DFT results

crystal  case  method  remark  result
interstitial O near the interface of amorphous HfO2 on amorphous InGaZn4O7  1.2 Å into the amorphous HfO2 from interface 1, bonded to 2 O at charge +2, bonded to 2 Hf + 1 Zn at charge -2  HISS  one site in one model; a metastable level in HSE06; the glass itself may hold the carrier; the defect moves or rebonds away from this site; the same calculation in HSE06 missed its lab check  transition level above valence band of amorphous InGaZn4O7 (+1/0) 0.80 eV; transition level above valence band of amorphous InGaZn4O7 (0/-1) 2.88 eV
O vacancy with 2 added H atoms near the amorphous Al2O3/amorphous InGaZn4O7 interface  0.4 Å from interface 2 on the amorphous Al2O3 side  HSE06  one site in one model; a metastable level; includes a wider rearrangement of the stack; this method missed its lab check  transition level above valence band of amorphous InGaZn4O7 (+1/0) 1.56 eV